Simulation summary

pristine (100) facet of MgO, one impact of a neutral 35 eV Ar atom, incident along the normal, aimed at a point 0.1 Å from the highest Mg atom, on a line that passes 0.10 Å from Mg at the top and 0.09 Å from O 2.1 Å below the top, slab at 0 K; r²SCAN molecular dynamics (remark: the total energy wasn't well conserved; one trajectory, not a mean); kinetic energy of the atoms that stay (at the run's end, after 238 fs) 10.35 eV; gain in potential energy (at the run's end, after 238 fs) 9.98 eV; energy carried off by the damping that stands for the surrounding solid (at the run's end, after 238 fs) 12.44 eV
polar o-HfO$_{2}$ with 6.25% of the cations replaced by Ca and 3.12% of the O sites left vacant as compensation, (001) film, in-plane biaxial strain 0%, a single quasi-random Hf$_{30}$Ca$_{2}$O$_{62}$ configuration, best (lowest) unconstrained path found for reversing P in 32 f.u.; r²SCAN+rVV10; volume per cation site (at the transition state) 33.54 Å³; calculated band gap (at the transition state) 4.07 eV
substitutional tin (Sn_In) with additional fluorine near the a-HfO$_{2}$/a-In$_{2}$O$_{3}$ heterointerface, at a depth of 6.6 Å in amorphous In$_{2}$O$_{3}$ from interface 1; r²SCAN (remark: one site in one model; one charge is only metastable; the glass itself may hold the carrier; the passivant doesn't stay bonded at the defect; includes a wider rearrangement of the stack; involves a charge at which the stack's own anions bond to each other; the same calculation in HSE06 missed its lab check); transition level above valence band of amorphous In2O3 (+2/+1) 1.59 eV
hydroxylated monoclinic HfO2(-111), with 2.3 terminal OH and 2.3 bridging OH per nm², reaction O-W(NtBu)2(NMe2)* + H2O → O-W(NtBu)2(OH)* + HNMe2 (co-reactant's ligand exchange; following O-H* + W(NtBu)2(NMe2)2 → O-W(NtBu)2(NMe2)* + HNMe2; the grafted W is bonded to two O of the surface), 1.31 nm² cell; r²SCAN+rVV10; length of the new W-O bond in the product 2.02 Å
clean Si(111)-2×2 with adatoms, reaction Al(CH3)3(g) → Al(CH3)2* + CH3* (dissociative adsorption; Al(CH3)2 goes to the Si rest atom and CH3 to the Si adatom) at an adatom and the nearest rest atom (bare Si and bare Si), 1.54 nm² cell; transition-state theory on RPBE//r²SCAN+rVV10 (remark: r2SCAN+rVV10 missed its lab check on barriers); log10 of the rate constant of crossing the barrier in s⁻¹ (from the adsorbed state, 400 °C) 11.0; log10 of the rate constant of crossing the barrier in s⁻¹ (from the adsorbed state, 600 °C) 11.4; log10 of the rate constant of crossing the barrier in s⁻¹ (from the adsorbed state, 800 °C) 11.7
ferroelectric o-phase (Pca21) ZrO$_{2}$ (001) layer between two grounded Ti-terminated TiN (111) contacts, 8 cation planes thick, rock-salt TiN strained to fit the film, abrupt single-domain model, polarization counted from cubic fluorite, with 1/2 O removed for each outermost cation at its top interface, polarized away from the top interface; r²SCAN+rVV10 (remark: not checked against measurements; a band edge is near the Fermi level in r2SCAN+rVV10, so carriers may spill into the film in the reference capacitor; electrons in the film probably pin an interface's barrier in the reference capacitor); shift of the top interface's electron barrier from the stoichiometric interface's 0.00 eV
WO$_{3}$ (amorphous), reaction W-O + NH3 → W-NH2 + H-O of one molecule with one W-O bond, at a representative 1.7 Å bond between W and O, attacked W bonded to 5 O, the O that leaves bonded to 1 W; r²SCAN+rVV10 (remark: this method missed its lab check on reaction energies; a learned potential made the glass; its cells are open ones, with large voids; the search is unsure in glasses with a metal; the attacked bond doesn't fully break); reaction energy (from the free gas and the empty glass, negative if favourable) -0.43 eV
the gas-phase ion-pair formation e⁻ + AlMe2(NHtBu) → AlMe2⁻ + NHtBu⁺ (rearranged) + e⁻; CCSD(T)//ωB97X-D3(BJ) (remark: not checked against measurements); thermochemical threshold energy at 0 K 8.49 eV
free-standing 8-cation-layer (11$\bar{2}$0) slab of hexagonal P-3m1 La$_{2}$O$_{3}$, Miller indices referred to a 3.9 × 3.9 × 6.1 Å cell, 2 H$_{2}$O adsorbed per 41 Å² surface cell on each side; HSE06 on r²SCAN+rVV10 geometries (remark: not checked against measurements; sensitive to the arrangement of H); magnitude of the difference between its faces' vacuum levels 0.01 eV; change in ionisation energy from the bare film (from the bulk band edge, mean of both faces) 0.57 eV
C-type Y$_{2}$O$_{3}$, Ge–Si complex ($\mathrm{Ge_{Y}}$–$\mathrm{Si_{Y}}$), charge +1, spin 1/2, on the Y site with 6 O at a mean 2.28 Å and the Y site with 6 O at a mean 2.28 Å, about C1 symmetry, nucleus: O with 3 Y at 2.17 to 2.24 Å, 2.59 Å from the atom with the most spin, the higher in isotropic coupling's size of 2 such; r²SCAN on HSE06 geometries (remark: this charge is never the stable one); quadrupole coupling eQVzz/h of ¹⁷O -2.21 MHz; net spin on the atom (in its Voronoi cell) 0.085 electrons
hexagonal GaN, B–vacancy complex ($\mathrm{B_{Ga}}$–$\mathrm{V_{Ga}}$), most favourable atomic arrangement for each defect charge; HSE (remark: the spin is unsure; it may have changed its form; not checked against measurements); transition level above the valence band top at a hydrostatic volume change of -1.5% (0/-1) 1.427 eV; transition level above the valence band top at -2% biaxial strain in the (001) plane (0/-1) 1.332 eV; transition level above the valence band top at -1% strain under uniaxial stress along [100] in the most favourable orientation (0/-1) 1.378 eV
gaseous MoCl5(SMe2), name: pentachloro(dimethyl sulfide)molybdenum; binary-encounter-Bethe (BEB) theory on G0W0 levels//ωB97X-D3(BJ) (remark: not checked against measurements); peak total electron-impact ionization cross section 33.1 Å²; electron energy at the peak of the ionization cross section 68 eV
quartz (SiO$_{2}$) (space group P3$_{2}$21), interstitial Ir atom ($\mathrm{Ir_{i}}$), charge 0, spin 1/2, about C1 symmetry, nucleus: O with 2 Si at 1.63 to 2.03 Å and 1 Ir at 1.97 Å, 1.97 Å from the atom with the most spin; DD-PBE0 on HSE06 geometries; isotropic ¹⁷O hyperfine coupling a -3.24 MHz; axial ¹⁷O hyperfine coupling b (A∥ = a + 2b) -5.46 MHz; net spin on the atom (in its Voronoi cell) 0.026 electrons
otherwise H-covered Si(001)-2×1, reaction Ge2H5* + H* → GeH2* + GeH4(g) (elimination from an adsorbed fragment; the group's GeH3 leaves with the other site's H, and its Ge atom bonds to that site) at the two atoms of one dimer (Ge-Ge2H5 and Ge-H), 2.36 nm² cell; transition-state theory on HSE06-D3(BJ)//r²SCAN+rVV10 with a CCSD(T) cluster correction (remark: not checked against measurements; this method's largest rise lies between other states); log10 of the rate constant of crossing the barrier in s⁻¹ (400 °C) -4.2; log10 of the rate constant of crossing the barrier in s⁻¹ (600 °C) 0.1; log10 of the rate constant of crossing the barrier in s⁻¹ (800 °C) 2.8; log10 of the rate constant of crossing the barrier in s⁻¹ (1000 °C) 4.7
the reaction SiHCl3* → SiHCl2* + Cl* on Si-terminated NiSi2(111) precovered with 8.7 Cl per nm², 1.15 nm² cell; rev-vdW-DF2 (remark: this method missed its lab check on clean surfaces' barriers; the barrier may be too high, as the path starts above the reactants' lowest state; the surface itself rearranges; the layer rearranges into a higher form than its reference, and a lower one may exist); energy of the transition state relative to the gas-phase reactant 2.52 eV
SiO2 on the polar faces of 4H-SiC, C atom (bonded to 3 Si at 1.86 to 1.95 Å and 1 P at 1.89 Å; bonded to the added P; 1.4 Å into the 4H-SiC from the interface at the Si face (0001) of 4H-SiC) at a Si dangling bond (backed by three C) with P in place of the Si (charge 0; 0.6 Å into the 4H-SiC from the interface at the Si face (0001) of 4H-SiC) in a stack; r²SCAN ΔSCF on HSE06 geometries (remark: atoms' shifts narrowly missed their lab check; one small model of the interface); core-level C 1s binding-energy shift (relative to the mean line inside the 4H-SiC without the defect) 0.50 eV
3C-GaP, Mg–O complex ($\mathrm{Mg_{Ga}}$–$\mathrm{O_{P}}$), most favourable atomic arrangement for each defect charge; r²SCAN (remark: not checked against measurements); transition level above valence band (0/-1) 1.34 eV; pressure coefficient of the transition level's height above the valence band (0/-1) 32 meV/GPa; pressure coefficient of the transition level's depth below the conduction band (0/-1) -52 meV/GPa
OH-terminated amorphous InGaZnO$_{4}$ (6.9 OH nm⁻²), band of the skeletal bend at N bonded to two C and Si (the higher in wavenumber of 2 such; one mode per cell) at the reacting site before the step O-H* + O-SiH2(NEt2)* → (O)2SiH2* + HNEt2 (earlier: SiH2(NEt2)2 binds at O-H and loses NEt2 as HNEt2), supercell cross-section 1.2 nm²; r²SCAN+rVV10 (remark: not checked against measurements; one small patch, and a learned potential made the glass); infrared intensity (per cell, field normal to the surface) 0.3 km/mol
amorphous Ga-Zn oxide (Ga:Zn = 5:1), O atom (bonded to 3 Ga; 3.17 Å from the defect) at an O vacancy with one H 3.9 Å away (charge -1; as H on metal; the missing O was bonded to 2 Ga and 2 Zn; the metals nearest to the vacant site are Ga at 1.4 Å, Ga at 1.7 Å, Ga at 2.1 Å, Ga at 3.0 Å and Ga at 3.6 Å); HSE06 on r²SCAN geometries (remark: such values missed their lab check; a learned potential made the glass; metals trap two of the electrons); quadrupole coupling C_Q of ¹⁷O 5.78 MHz
near-interface Ge dangling bond backed by three Ge, GeO$_{2}$ on Ge(001), 0.9 Å into the Ge from interface 1, total charge 0, reaction: Ge• + H2O → Ge-OH + H; HSE (remark: one path at one site in one model; the bonds that change differ from those named; the released atom ends up bonded, not free; an end point may not be fully relaxed; may include a change elsewhere in the stack; more than one step, with one saddle converged; not checked against measurements); energy of the transition state relative to the neutral dangling bond alone and H2O in the gas 1.75 eV
In-Zn-O in the amorphous phase (In:Zn at. ratio 5:1), O atom (bonded to 4 In; 3.11 Å from the defect) at an O vacancy (charge 0; the missing O was bonded to 3 In and 1 Zn; nearest metals In at 2.0 Å, In at 2.2 Å, In at 2.5 Å, Zn at 3.3 Å and In at 3.5 Å); HSE06 on r²SCAN geometries (remark: such values missed their lab check; a learned potential made the glass; it may ionize in a larger cell); quadrupole coupling C_Q of ¹⁷O 3.40 MHz
the reaction 1/3 [CuCl]3(g) + 1/2 SiH4(g) → Cu(s) + 1/2 SiCl2(g) + H2(g); CCSD(T) with measured sublimation enthalpies; reaction enthalpy at 298 K 0.09 eV
amorphous Ga-Zn oxide (Ga:Zn = 1:5), O atom (bonded to 1 Ga and 3 Zn; 3.66 Å from the defect) at interstitial H (charge -1; as a hydroxyl; nearest metals Zn at 2.5 Å, Zn at 2.5 Å, Zn at 2.6 Å, Zn at 2.6 Å and Zn at 2.9 Å); r²SCAN (remark: such values missed their lab check; a learned potential made the glass; it may ionize in a larger cell; metals trap two of the electrons, and in HSE06 such forms are almost never as stable as charge +1; includes a lasting rearrangement of the glass); quadrupole coupling C_Q of ¹⁷O -2.44 MHz; field-gradient asymmetry η 0.56
Al$_{3}$Sc (space group Pm$\bar{3}$m), vacancy-mediated migration of Sb, substitutional on the Al site, paired with V_Al; r²SCAN (remark: not checked against measurements); solute-vacancy binding energy (positive if they attract) 0.51 eV